Simulation summary

Ga$_{3}$Sc$_{4}$Si (Pmm2), neutral scandium vacancy (next to 3 Ga and 4 Si), vs. pure elements, 32 atoms/cell by mBEEF (remark: doubtful: it includes the strain energy of another functional's geometry) → E$_{f}$ 3.39 eV
CoIn$_{2}$ (101) surface (I4/mcm), 6.3-Å-thick slab by TASK → density of states N(E) averaged over approximately E$_{F}$ ± 0.2 eV 0.526 states/eV per atom, spin polarisation near the Fermi level -21.30 %
Ac4Ag4O4SeS3 (I4mm) by r2SCAN → V/N 20.4 Å³ per atom
AgAl$_{3}$Ge$_{2}$La$_{3}$ (P31m), neutral silver-on-aluminum antisite, 27-atom supercell by LDA → density of states N(E) averaged over approximately E$_{F}$ ± 0.4 eV 0.454 states/eV per atom
Rh8Pd (I4/mmm) by PBEsol → second-order elastic constant C$_{33}$ 441.1 GPa, second-order elastic constant C$_{44}$ 189.1 GPa, Poisson's ratio ν$_{H}$ in the Hill approximation 0.268, polycrystalline longitudinal sound velocity 6.248 km/s, v$_{t}$ (polycrystal) 3.518 km/s, Debye temperature derived from elastic moduli 487.9 K
Al$_{9}$Mo$_{2}$Pt (R3), gallium-for-aluminum substitution (site 3 of 5), on 1 of 36 sublattice sites by PBEsol → ΔE$_{sub}$ 0.22 eV
CrRu$_{2}$ (001) surface (C2/m), 12.0-Å-thick slab by r2SCAN (remark: doubtful) → workfunction 4.71 eV
Ba$_{2}$O$_{6}$SrTa (010) surface (C2/m), 12.1-Å-thick slab by HISS → workfunction 6.34 eV
Li2ScSbS4 (P2/m) by r2SCAN → bulk modulus B$_{0}$ 54 GPa
Fe$_{3}$Hf$_{2}$Sn (P6$_{3}$/mmc) by PET-OMat-S (machine-learned potential) → V/N 15.7 Å³ per atom
L21 AlCo$_{2}$Fe, tin-for-cobalt substitution, on 1 of 16 sublattice sites by AM05 → density of states N(E) averaged over approximately E$_{F}$ ± 0.4 eV 0.655 states/eV per atom, spin polarisation near the Fermi level -37.18 %, cell spin magnetic moment 39.75 μB, largest single-site spin moment (m$_{max}$) 2.743 μB
famatinite Cu$_{3}$S$_{4}$Sb, silicon-for-sulfur substitution, on 1 of 16 sublattice sites by PBEsol → density of states N(E) averaged over approximately E$_{F}$ ± 0.4 eV 0.362 states/eV per atom
HfZr3 (Pmm2), neutral C interstitial, 32-atom cell, Zr-rich by mBEEF (remark: doubtful: it includes the strain energy of another functional's geometry) → E$_{f}$ -2.02 eV
Cs2OsO2Cl4 (I4/mmm), S substituting for Cl, 25% S by optB88-vdW → theoretical E$_{LUMO}$ − E$_{HOMO}$ 0.394 eV
Mg$_{4}$RbSb$_{3}$ (R$\bar{3}$m) by r2SCAN → a-axis lattice constant 4.739 Å, cell parameter along the c axis 38.85 Å
HfMn$_{2}$O$_{8}$W (010) surface (Cmmm), 3.5-Å-thick slab by PBEsol (remark: not the ground state) → electron affinity χ 5.83 eV
L10 CdPd (110) surface, 6.4-Å-thick slab by r2SCAN → surface energy γ 1.14 J m⁻²
AuC$_{2}$Li (P$\bar{6}$m2) by PBEsol → second-order elastic constant C$_{44}$ 2.73 GPa, Poisson's ratio ν$_{H}$ in the Hill approximation 0.301
ordered InP$_{0.2}$As$_{0.4}$Sb$_{0.4}$ (Imm2) by LDA → formation energy from the elements -0.15 eV atom⁻¹
CuP$_{2}$Pd$_{7}$ (100) surface (I4/mmm), 7.8-Å-thick slab by PBEsol → workfunction 4.80 eV
L12 Fe$_{3}$Ge, tin-for-iron substitution, 8.33% Sn substitution by PBEsol+DMFT → maximum PM-phase persistent d-shell moment 2.298 μB, largest instantaneous d-electron local moment 2.583 μB
Ag$_{6}$Cu (Immm) by HSE06 → V/N 17.0 Å³ per atom
TaWMo3N5 (P3m1), Mn substituting for W, 1 in 4 by HSE06 (remark: doubtful) → cell spin magnetic moment 3.487 μB
BaAuSbTe3 (P21/m), (010) surface, 8.9 Å film by HSEsol → electron affinity χ 3.54 eV
ordered In$_{0.2}$Ga$_{0.8}$As$_{0.2}$Sb$_{0.8}$ (010) surface (Cm), 6.5-Å-thick slab by PET-MAD-S 1.6 (machine-learned potential) → surface energy γ 0.55 J m⁻²
CuInAl4O8 (F-43m), neutral Cu vacancy, 56-atom cell, from the pure elements by r2SCAN → E$_{f}$ 0.01 eV
CsF$_{6}$LiZr (P312) by PET-MAD-S 1.6 (machine-learned potential) → formation energy from the elements -3.69 eV atom⁻¹
Ge$_{2}$IrLa$_{3}$Sn$_{3}$ (P$\bar{6}$2m) by PET-OMat-S (machine-learned potential) → formation energy from the elements -0.73 eV atom⁻¹
Cl$_{2}$PRh (P3m1), freestanding sheet, 1 ML by HLE17 (remark: doubtful) → electron affinity χ 6.84 eV
Co$_{2}$Ga$_{4}$RuY (10$\bar{1}$0) surface (R$\bar{3}$m), 3.5-Å-thick slab by HSE12s → net magnetic moment μ 0.49 μB/atom
Ti3Rh4Au (R-3m), neutral Au-on-Rh antisite (11-fold site), 32-atom cell by r2SCAN → mean radial shift ⟨Δr⟩ of the defect's first neighbours (negative if inward) 0.040 Å, max. displacement of host atoms 0.090 Å
CuMoNi$_{2}$ (110) surface (P4/mmm), 5.5-Å-thick slab by LDA → workfunction 4.90 eV